Calculated properties

LDA predicts that Pt3Ir5Si8 (Cm) (remark: doubtful: it includes the strain energy of another functional's geometry) has a ΔE_f of -0.77 eV atom⁻¹.

PBEsol predicts that orthorhombic ordered In0.25Ga0.75P (Amm2) has a ΔE_f of -0.33 eV atom⁻¹.